W2Mo (Cmme), (110) surface, 3.8 Å film
functional: PBE
remark: doubtful: it includes the strain energy of another functional's geometry
surface energy γ: 3.3 J m-2